Calculated properties

Formula  Symmetry  Method  Electron effective mass [m_e]
BaF4  R-3m  r2SCAN meta-GGA  3.50
KAmO4  C2/c  r2SCAN meta-GGA  3.30
C8H12Cl2CuN6  P21/c  r2SCAN+rVV10  24.00
CsCuPaSe3  Cmcm  r2SCAN+rVV10  6.70